1. K₂Pd₃S₄ (Fddd): r²SCAN highest phonon frequency 359 cm-1, mean phonon frequency 179 cm-1, Debye temperature of the mean phonon frequency 342 K, widest phonon gap 39 cm-1, zero point energy 33.2 meV/atom, isochoric specific heat at 298 K 0.395 J/(g K)
2. Sr3Rh2O6 (R-3c): r²SCAN highest phonon frequency 606 cm-1, mean phonon frequency 295 cm-1, Debye temperature of the mean phonon frequency 567 K, widest phonon gap 8 cm-1, zero point energy 54.9 meV/atom, isochoric specific heat at 298 K 0.401 J/(g K)
3. CuC10N3H9Cl2 (C2): r²SCAN+rVV10 highest phonon frequency 3434 cm-1, highest longitudinal phonon frequency at gamma 3434 cm-1, mean phonon frequency 1058 cm-1, Debye temperature of the mean phonon frequency 2030 K, widest phonon gap 1517 cm-1, zero point energy 196.8 meV/atom
4. Y₃GaS₆ (Cmc2₁): r²SCAN highest phonon frequency 386 cm-1, highest longitudinal phonon frequency at gamma 386 cm-1, mean phonon frequency 206 cm-1, Debye temperature of the mean phonon frequency 394 K, widest phonon gap 10 cm-1, zero point energy 38.2 meV/atom
5. ordered SnTe₀.₇₅Se₀.₂₅ (Cmmm): r²SCAN+rVV10 (remark: has imaginary modes; may be too low, without LO-TO splitting) highest phonon frequency 151 cm-1
6. Mg2Pt3O8 (C2/m): r²SCAN highest phonon frequency 722 cm-1, highest longitudinal phonon frequency at gamma 721 cm-1, mean phonon frequency 402 cm-1, Debye temperature of the mean phonon frequency 770 K, widest phonon gap 8 cm-1, zero point energy 74.7 meV/atom
7. CoNi₇ (P6̄m2): r²SCAN highest phonon frequency 291 cm-1, mean phonon frequency 196 cm-1, Debye temperature of the mean phonon frequency 377 K, widest phonon gap 0 cm-1, zero point energy 36.5 meV/atom, isochoric specific heat at 298 K 0.393 J/(g K)
8. LiTl₂RhBr₆ (P3̄m1): r²SCAN+rVV10 highest phonon frequency 344 cm-1, highest longitudinal phonon frequency at gamma 344 cm-1, mean phonon frequency 117 cm-1, Debye temperature of the mean phonon frequency 224 K, widest phonon gap 38 cm-1, zero point energy 21.7 meV/atom
9. Ba₂MnNbO₆ (I4/mmm): r²SCAN+U highest phonon frequency 781 cm-1, mean phonon frequency 304 cm-1, Debye temperature of the mean phonon frequency 584 K, widest phonon gap 96 cm-1, zero point energy 56.6 meV/atom, isochoric specific heat at 298 K 0.393 J/(g K)
10. La2W3O12 (C2/c): r²SCAN highest phonon frequency 975 cm-1, highest longitudinal phonon frequency at gamma 975 cm-1, mean phonon frequency 368 cm-1, Debye temperature of the mean phonon frequency 706 K, widest phonon gap 92 cm-1, zero point energy 68.4 meV/atom
11. GdScS3 (Pnma): r²SCAN highest phonon frequency 381 cm-1, highest longitudinal phonon frequency at gamma 380 cm-1, mean phonon frequency 201 cm-1, Debye temperature of the mean phonon frequency 387 K, widest phonon gap 0 cm-1, zero point energy 37.5 meV/atom
12. bismuth titanate niobate (P2₁): r²SCAN highest phonon frequency 829 cm-1, mean phonon frequency 311 cm-1, Debye temperature of the mean phonon frequency 597 K, widest phonon gap 14 cm-1, zero point energy 57.9 meV/atom, isochoric specific heat at 298 K 0.308 J/(g K)
13. BaAu₂(SO₄)₄ (C2/m): r²SCAN highest phonon frequency 1358 cm-1, highest longitudinal phonon frequency at gamma 1341 cm-1, mean phonon frequency 493 cm-1, Debye temperature of the mean phonon frequency 945 K, widest phonon gap 141 cm-1, zero point energy 91.6 meV/atom
14. EuCuSb (P63/mmc): r²SCAN highest phonon frequency 201 cm-1, mean phonon frequency 109 cm-1, Debye temperature of the mean phonon frequency 210 K, widest phonon gap 9 cm-1, zero point energy 20.3 meV/atom, isochoric specific heat at 298 K 0.216 J/(g K)
15. Heusler Cu₂TiIn: r²SCAN highest phonon frequency 251 cm-1, mean phonon frequency 153 cm-1, Debye temperature of the mean phonon frequency 294 K, widest phonon gap 14 cm-1, zero point energy 28.5 meV/atom, isochoric specific heat at 298 K 0.327 J/(g K)
16. caesium hexafluorocobaltate(IV) (Fm3̄m): r²SCAN+U highest phonon frequency 662 cm-1, highest longitudinal phonon frequency at gamma 662 cm-1, mean phonon frequency 256 cm-1, Debye temperature of the mean phonon frequency 492 K, widest phonon gap 112 cm-1, zero point energy 47.7 meV/atom
17. monoclinic K3Fe(CN)6 (P21/c): r²SCAN highest phonon frequency 2182 cm-1
18. CsGa₃(SeO₃)₂F₆ (P6₃mc): r²SCAN highest phonon frequency 898 cm-1, highest longitudinal phonon frequency at gamma 898 cm-1, mean phonon frequency 330 cm-1, Debye temperature of the mean phonon frequency 633 K, widest phonon gap 218 cm-1, zero point energy 61.3 meV/atom
19. silver indium disulfide (R3̄m): r²SCAN highest phonon frequency 393 cm-1, highest longitudinal phonon frequency at gamma 380 cm-1, mean phonon frequency 178 cm-1, Debye temperature of the mean phonon frequency 341 K, widest phonon gap 49 cm-1, zero point energy 33.0 meV/atom; vs experiment: AgInS2 (chalcopyrite, I-42d): Debye temperature 201 K
20. CaCrB3O7 (Cmme): r²SCAN+U highest phonon frequency 1379 cm-1, highest longitudinal phonon frequency at gamma 1362 cm-1, mean phonon frequency 587 cm-1, Debye temperature of the mean phonon frequency 1126 K, widest phonon gap 19 cm-1, zero point energy 109.2 meV/atom
21. SrAg₂TiS₄ (I222): r²SCAN highest phonon frequency 440 cm-1, highest longitudinal phonon frequency at gamma 440 cm-1, mean phonon frequency 170 cm-1, Debye temperature of the mean phonon frequency 326 K, widest phonon gap 78 cm-1, zero point energy 31.6 meV/atom
22. Cu₂MgSiSe₂S₂ (C2): r²SCAN highest phonon frequency 513 cm-1, highest longitudinal phonon frequency at gamma 513 cm-1, mean phonon frequency 213 cm-1, Debye temperature of the mean phonon frequency 408 K, widest phonon gap 63 cm-1, zero point energy 39.6 meV/atom
23. ordered HgTe₀.₂S₀.₈ (P3m1): r²SCAN+rVV10 (remark: may be too low, without LO-TO splitting) highest phonon frequency 284 cm-1
24. V₆C₅ (P3₁12): r²SCAN highest phonon frequency 826 cm-1, mean phonon frequency 455 cm-1, Debye temperature of the mean phonon frequency 873 K, widest phonon gap 145 cm-1, zero point energy 84.6 meV/atom, isochoric specific heat at 298 K 0.506 J/(g K)
25. AlTeS3 (P21/c): r²SCAN+rVV10 highest phonon frequency 514 cm-1, highest longitudinal phonon frequency at gamma 510 cm-1, mean phonon frequency 226 cm-1, Debye temperature of the mean phonon frequency 433 K, widest phonon gap 69 cm-1, zero point energy 41.9 meV/atom
26. MgBeS₂ (I4̄2d): r²SCAN highest phonon frequency 590 cm-1, highest longitudinal phonon frequency at gamma 590 cm-1, mean phonon frequency 316 cm-1, Debye temperature of the mean phonon frequency 606 K, widest phonon gap 67 cm-1, zero point energy 58.8 meV/atom
27. BaAu₂O₄ (I4₁/a): r²SCAN highest phonon frequency 669 cm-1, highest longitudinal phonon frequency at gamma 669 cm-1, mean phonon frequency 313 cm-1, Debye temperature of the mean phonon frequency 600 K, widest phonon gap 95 cm-1, zero point energy 58.2 meV/atom
28. cubic CaMn₇O₁₂: r²SCAN+U (remark: may be too low, without LO-TO splitting) highest phonon frequency 592 cm-1
29. BaSr₂GaO₄F (I4/mcm): r²SCAN highest phonon frequency 678 cm-1, highest longitudinal phonon frequency at gamma 678 cm-1, mean phonon frequency 262 cm-1, Debye temperature of the mean phonon frequency 502 K, widest phonon gap 143 cm-1, zero point energy 48.7 meV/atom
30. RaFe₂Se₄ (I4/m): r²SCAN+rVV10 highest phonon frequency 319 cm-1, mean phonon frequency 146 cm-1, Debye temperature of the mean phonon frequency 280 K, widest phonon gap 17 cm-1, zero point energy 27.2 meV/atom, isochoric specific heat at 298 K 0.253 J/(g K)
31. Bi₂In₃S₇ (Cmc2₁): r²SCAN+rVV10 highest phonon frequency 310 cm-1, mean phonon frequency 152 cm-1, Debye temperature of the mean phonon frequency 291 K, widest phonon gap 0 cm-1, zero point energy 28.3 meV/atom, isochoric specific heat at 298 K 0.287 J/(g K)
32. YIn(AsO₄)₂ (I4̄m2): r²SCAN highest phonon frequency 945 cm-1, highest longitudinal phonon frequency at gamma 940 cm-1, mean phonon frequency 391 cm-1, Debye temperature of the mean phonon frequency 749 K, widest phonon gap 239 cm-1, zero point energy 72.7 meV/atom